compound, system, functional, remark, initial-state O 1s core-level binding energy shift relative to the O average in the defect-free film [eV], "O 1s BE shift (initial state only, same atom, defective minus pristine) [eV]"
amorphous InGaZnO4 of low density (4.75 g/cm³), "O atom (bonded to 1 In and 2 Ga; 3.97 Å from the defect) at interstitial H (charge -1; as a hydroxyl; nearest metals Zn at 2.6 Å, In at 2.8 Å, In at 2.8 Å, Zn at 2.9 Å and Zn at 3.1 Å)", r2SCAN, "not checked against measurements; a learned potential made the glass; it may ionize in a larger cell; metals trap two of the electrons, and in HSE06 such forms are almost never as stable as charge +1; without the cell's charged background, about 0.2 eV higher per unit of positive charge; with the core hole its sign may differ", 0.16, -0.05